Simulation summary

r²SCAN gives an O atom (bonded to 1 In and 3 Zn; 3.22 Å from the defect) at an O vacancy (charge 0; the missing O was bonded to 1 In and 3 Zn; nearest metals Zn at 1.5 Å, Zn at 1.7 Å, Zn at 1.7 Å, Zn at 2.7 Å and In at 3.0 Å) in amorphous InZnO_x (In/Zn = 1/1) (remark: not checked against measurements; a learned potential made the glass; it may ionize in a larger cell; includes a lasting rearrangement of the glass; with the core hole its sign may differ) an initial-state ΔBE(O 1s) vs. the O mean in the defect-free film of 0.35 eV and an initial-state contribution to the O 1s binding energy shift, referenced to the same atom with no defect present of 0.01 eV.

r²SCAN with semicore states gives an In atom (bonded to 5 O at 2.08 to 2.16 Å) in amorphous mixed oxide of indium, gallium and zinc in the atomic proportions 3:1:2 (defect-free quenched configuration #7) (remark: such values missed their lab check, which had only other elements; a learned potential made the glass) a ¹¹⁵In nuclear quadrupole coupling constant (C_Q) of 223 MHz.

scalar-relativistic ωB97M-V gives an isolated pair of neutral Ar and Y atoms (lowest electronic state found, classical scattering by the repulsive part of the potential, by centre-of-mass energy) (remark: not checked against measurements) a transport cross-section σ<sub>tr</sub> at E = 100 eV of 4.41 Å², a transport cross-section σ<sub>tr</sub> at E = 300 eV of 2.54 Å², a transport cross-section σ<sub>tr</sub> at E = 1000 eV of 1.23 Å² and a transport cross-section σ<sub>tr</sub> at E = 3000 eV of 0.585 Å².

scalar-relativistic CCSD(T) gives an isolated system of one neutral magnesium atom and one neutral bismuth atom (energies in the center-of-mass system, collision at zero impact parameter, lowest state found) (remark: not checked against measurements; lacks spin-orbit coupling, which matters here) a minimum approach distance at an energy of 1 eV of 2.225 Å, a minimum approach distance at an energy of 3 eV of 1.995 Å, a minimum approach distance at an energy of 10 eV of 1.684 Å, a minimum approach distance at an energy of 30 eV of 1.375 Å and a minimum approach distance at an energy of 100 eV of 1.065 Å.

r²SCAN-D4//PBE0-D3(BJ) gives the gas-phase reaction InMe2(OtBu) → InMe(OtBu) + Me (remark: not checked against measurements) a bond dissociation enthalpy at 298 K of 228.3 kJ/mol.

LAK on r²SCAN geometries predicts that a hydroxyl's O at interstitial H (charge -1; with two electrons trapped on metals) in amorphous InGaO_x (In/Ga = 1/2) (remark: such values missed their lab check; a learned potential made the glass; some sites may ionize in a larger cell; most sites include a lasting rearrangement of the glass; most sites are probably less stable than at charge +1) has an absolute value of C_Q(¹⁷O), averaged over 8 sites of 5.97 MHz, a 8-site minimum of the magnitude of C_Q = eQV_zz/h for O-17 of 5.05 MHz, a largest absolute ¹⁷O NQCC (C_Q) of 8 oxygen sites of 6.70 MHz and a 1σ variation over 8 sites in the unsigned ¹⁷O NMR quadrupolar coupling C_Q of 0.60 MHz.

RPBE gives isolated Au_ad on Cu(111) (biaxial tension, ε = 1.5%) (remark: the same calculation in r2SCAN+rVV10 missed its lab check on metal adatoms) an atomic adsorption energy with respect to the isolated atom (negative means binding) of -2.471 eV.

ωB97M-V without VV10//ωB97X-D3(BJ) predicts that gaseous RuBr (name: ruthenium monobromide) has a molecular dipole moment of 5.30 D.

rev-vdW-DF2 predicts that AlH<sub>2</sub>(CH<sub>3</sub>)(ads) → AlH(CH<sub>3</sub>)(ads) + H(ads) on Al-terminated RuAl(100) (remark: this method puts whole depositions too far uphill) has a ΔE<sub>r</sub> (each adsorbed species calculated separately) of 0.83 eV.

r²SCAN+rVV10 gives the reaction N-H* + MoOF4 → N-MoF4(OH)* on amorphous Si<sub>3</sub>N<sub>4</sub>, surface groups: 4.3 NH<sub>2</sub>/nm² + 4.3 NH/nm² (1.16 nm² supercell) (remark: not checked against measurements; its edge-sharing tetrahedra may be unusually reactive; one patch of a glass that a learned potential made; the slab has a lower form) a ΔE<sub>r</sub> for forming the adsorbed products from the non-interacting reactants of -0.33 eV.

r²SCAN with semicore states predicts that an O atom (bonded to 1 In and 2 Ga at 1.81 to 2.13 Å) in amorphous In-Ga-Zn oxide (In:Ga:Zn = 2:3:1) (defect-free, quenched sample 1) (remark: such values missed their lab check; a learned potential made the glass) has a ¹⁷O quadrupolar coupling constant C_Q of 5.26 MHz.

transition-state theory on ωB97M-V//PBE0-D3(BJ) predicts that the gas-phase reaction Si2Cl6 + HF → SiFCl3 + SiHCl3 (remark: not checked against measurements; the barrier from the reactants' complex may be much higher) has a log10(k<sub>obs</sub>/s⁻¹) under pseudo-first-order conditions, 100 Pa co-reactant, 200 °C of -16.0, a log10(k<sub>obs</sub>/s⁻¹) under pseudo-first-order conditions, 100 Pa co-reactant, 300 °C of -12.6 and a log10(k<sub>obs</sub>/s⁻¹) under pseudo-first-order conditions, 100 Pa co-reactant, 400 °C of -10.2.

r²SCAN+rVV10 predicts that Cl2 adsorbed on fluorinated monoclinic HfO2(-111), with 18.3 F per nm² (coverage 0.76 per nm², intact) (remark: the surface is metastable, as it has a lower form) has a shortest Cl(adsorbate)-Hf(surface) bond length of 3.35 Å and a largest change in Cl-Cl bond length on adsorption of 0.003 Å.

HSE06 on r²SCAN geometries gives an additional Cu atom in organosilicate glass (SiCOH) containing one CH3 group for every three Si (E<sub>F</sub> halfway between the valence and conduction band edges) (remark: not checked against measurements; the glass is a bond-switching model) a stable charge state q of 1 e.

r²SCAN+rVV10 predicts that the reaction Ru(tmm)(CO)3 → Ru(tmm)(CO)2* + CO* (Ru(tmm)(CO)3 = tricarbonyl(trimethylenemethane)ruthenium) at a full inhibitor layer of N,N-dimethylaniline (bound by PhNMe2 → C8H10N* + ½ H2; 1.9 per nm²), less one molecule per cell, on bare Ru(0001) slab (1.57 nm² supercell) has an atoms-in-molecules (AIM) charge of the reacting C atom at the transition state of 0.73 e.

r²SCAN+rVV10 on r²SCAN geometries gives Al interstitial in a-LaAlO<sub>3</sub> (net charge +3, Fermi energy at midgap, cell average over ground-state sites) (remark: not checked against measurements; a learned potential made the glass) a formation energy in the Al-rich limit (bulk Al reference) of -3.48 eV and an incorporation energy relative to an isolated Al atom of -7.22 eV.

HSE06 gives Si on the Zr site in monoclinic ZrO<sub>2</sub> (charge +1, spin 1/2, about C1 symmetry, nucleus: Zr with 7 O at 2.08 to 2.19 Å, 2.08 Å from the atom with the most spin) (remark: the isotropic part lacks core polarization) an anisotropic component (A∥ − A<sub>iso</sub>)/2 of the ⁹¹Zr hyperfine tensor of 0.46 MHz.

r²SCAN-D4//ωB97X-D3(BJ) predicts that the gas-phase reaction NH3 + Si(OH)3(Si(OH)3) → SiH(OH)3 + Si(OH)3(NH2) (second reactant: a molecular model of an oxygen vacancy, which is an Si-Si bond; surface modeled: silica) (remark: not checked against measurements) has a molar reaction enthalpy Δ<sub>r</sub>H at T = 298 K of -89.1 kJ/mol.

r²SCAN gives the CsCl-type RhAl(110) / about 10 Å of melt-quenched TiN / CsCl-type RhAl(110) junction (lowest-energy structure of 3 small-cell samples, stack written from bottom to top, close-packed directions parallel) (remark: this method missed its lab check; a learned potential made the glass) a rigid work of separation at the weakest rigid cut of 2.66 J m⁻², a relaxed W<sub>sep</sub>, weakest rigid-cut plane of 2.23 J m⁻², a rigid work of separation (between the lower RhAl and the TiN) of 2.66 J/m² and a rigid work of separation (between the TiN and the upper RhAl) of 3.23 J/m².

r²SCAN predicts that an O atom (bonded to 3 In at 2.09 to 2.16 Å) in InGaZnO<sub>4</sub> (amorphous, low density, 5.53 g/cm³) (defect-free quenched configuration #3) (remark: such values missed their lab check; a learned potential made the glass) has a ¹⁷O quadrupolar coupling constant C_Q of 3.17 MHz and an electric-field-gradient (EFG) asymmetry η of 0.30.

ωB97M-V//ωB97X-D3(BJ) gives the gas-phase dissociation HfCp2H⁺ → HfCpH + Cp⁺ (remark: not checked against measurements; a ground state's spin is unsure; spin-contaminated; a structure keeps a stray imaginary mode) an energy of dissociation at 0 K of 7.53 eV.

r²SCAN predicts that an interstitial Ru atom in alpha-Al<sub>2</sub>O<sub>3</sub> (space group R-3c, #167) (charge state -2) (remark: such values missed their lab check, which had only other elements) has an initial-state Al 2p BE shift vs. pristine bulk (one atom, 1.8 Å from defect center) of -1.71 eV, an initial-state Al 2p BE shift vs. pristine bulk (one atom, 2.0 Å from defect center) of -1.40 eV, an initial-state Al 2p BE shift vs. pristine bulk (one atom, 2.1 Å from defect center) of -0.89 eV, an initial-state Al 2p BE shift vs. pristine bulk (one atom, 2.5 Å from defect center) of -1.97 eV, an initial-state Al 2p BE shift vs. pristine bulk (one atom, 2.8 Å from defect center) of -0.44 eV and an initial-state Al 2p BE shift vs. pristine bulk (one atom, 3.6 Å from defect center) of -0.83 eV.

r²SCAN predicts that tetragonal (P42/nmc) Hf0.5Zr0.5O2 with Y on 6.25% of the cation sites, compensating vacancies on 1.56% of the O sites and uncompensated vacancies on 1.56% of the O sites (stress-free, one quasi-random Hf15Zr15Y2O62 cell) (remark: not checked against measurements; the tetragonal cell has distorted in this method) has a shortest axis of the pseudocubic unit cell of 5.111 Å, an intermediate edge length of the pseudocubic cell of 5.112 Å and a longest pseudocubic lattice parameter of 5.181 Å.

ωB97M-V/SMD//B3LYP-D4 with no outer waters and a literature proton hydration energy predicts that the acid dissociation [Ru(NO<sub>3</sub>)(H<sub>2</sub>O)<sub>5</sub>]⁺ ⇌ [Ru(NO<sub>3</sub>)(OH)(H<sub>2</sub>O)<sub>4</sub>] + H⁺ in water (ligand, in any protonation state: nitrate) (remark: this method missed its lab check; the method's mean absolute error on like measurements is 4.1 log units) has an acidity constant pK_a at 25 °C of 11.3 and a ΔG° of reaction at 25 °C of 64.5 kJ/mol.

r²SCAN + T-matrix and Boltzmann transport gives Mo on the Sn site in tetragonal rutile SnO<sub>2</sub> (charge state +2, free-carrier scattering neglected, defect concentration 1 × 10²⁰ cm⁻³, directionally averaged) (remark: this method missed its lab check on dopants that give free carriers; the change in the bonds probably reaches beyond the atoms calculated) a phonon thermal conductivity at 300 K with the defect's mass mismatch but unchanged force constants of 46.3 W/(m K).

transition-state theory on optB88-vdW//r²SCAN+rVV10 gives the reaction [C4H9S]* + Hf(NMe2)4 → NMe2* + [C4H9S]Hf(NMe2)3 (Hf(NMe2)4 = tetrakis(dimethylamido)hafnium) at a full inhibitor layer of butanethiol (bound by BuSH → C4H9S* + ½ H2; 5.9 per nm²), less one molecule per cell, on bare Mo(110) slab (A = 1.54 nm², P = 10 Pa) (remark: not checked against measurements; from a constrained structure, not a true saddle; the final products' energy is unknown; with estimated vibrations) a log₁₀ of the net reaction rate per surface site (s⁻¹) at 150 °C, side reactions ignored of -58.5, a log₁₀ of the net reaction rate per surface site (s⁻¹) at 250 °C, side reactions ignored of -48.5 and a log₁₀ of the net reaction rate per surface site (s⁻¹) at 350 °C, side reactions ignored of -41.7.

rev-vdW-DF2//r²SCAN+rVV10 predicts that initially bare Al(110), after adsorbing 6.7 O per nm² (0.90 nm² cell) (remark: a rebuilt layer, which a real surface needn't reach; r2SCAN+rVV10 missed its lab check on level shifts) has a work function of 4.67 eV and a ΔWF vs. unmodified surface of 0.41 eV.

r²SCAN+rVV10 gives an m-Hf<sub>0.5</sub>Zr<sub>0.5</sub>O<sub>2</sub> (011) slab in vacuum (P21/c, 12 cation layers) (Hf planes alternating with Zr planes, no capping or adsorbates) (remark: not checked against measurements) a cation Bader charge averaged over cation layer 1 on both sides (layer 1 = outermost) of 2.58 e, a cation Bader charge averaged over cation layer 2 on both sides (layer 1 = outermost) of 2.65 e, a cation Bader charge averaged over cation layer 3 on both sides (layer 1 = outermost) of 2.66 e, a cation Bader charge averaged over cation layer 4 on both sides (layer 1 = outermost) of 2.66 e, a cation Bader charge averaged over cation layer 5 on both sides (layer 1 = outermost) of 2.66 e and a cation Bader charge averaged over cation layer 6 on both sides (layer 1 = outermost) of 2.66 e.

CCSD(T)//ωB97X-D3(BJ) gives dissociative electron attachment to gas-phase RuH<sub>2</sub>(CO) yielding H⁻ and RuH(CO) (remark: not checked against measurements) a 0 K thermochemical threshold energy of 2.25 eV.

ωB97M-V/SMD//B3LYP-D4 gives Si–N bond cleavage by aqueous OH⁻ in the silicon nitride cluster model Si(NH<sub>2</sub>)<sub>2</sub>F-NHSiH<sub>3</sub> (no further explicit waters, etchant at 1 mol/L, associative path) (remark: this method missed its lab check; with so few waters the separated reactants lie too high, so the etchant seems too reactive; ωB97M-V's Si-N barriers are far below those from measured etch rates) a largest free energy barrier at 25 °C measured from the reactants or any preceding minimum of 73.5 kJ/mol and a log10 of the per-bond transition state theory rate in s⁻¹ at 25 °C in 1 M etchant of -0.1.

LDA on r²SCAN+rVV10 geometries predicts that an O vacancy at the 180° domain wall on (21-30) in wurtzite ZnO (IDB*, kink density 1 per 2.5 cells, wall displacement via kink migration, charge 0, wall coverage one defect per 89 Å²) (remark: not checked against measurements) has an energy barrier for the domain wall to step through the defect in the easier direction of 0.392 eV, a migration barrier for the domain-wall step through the defect, harder direction of 0.393 eV, a highest overall energy barrier for domain-wall motion past the defect in the easier direction of 0.633 eV, a maximum cumulative energy rise as the domain wall passes the defect, harder direction of 0.633 eV and a pristine-wall migration barrier for the same area of wall of 0.524 eV.

HSE06 ΔSCF on r²SCAN geometries gives the O atom (of those within 4 Å) whose 1s level changes most at an O vacancy holding one H (charge +1) in amorphous Ga-Zn oxide (Ga:Zn = 1:1) (remark: not checked against measurements; a learned potential made the glass; some sites include a lasting rearrangement of the glass) a 1σ width of the O 1s core-level shift (CLS) distribution for 6 sites of 0.26 eV.